AgCaLaS3 (Cmcm) by r2SCAN => bulk modulus B0 50 GPa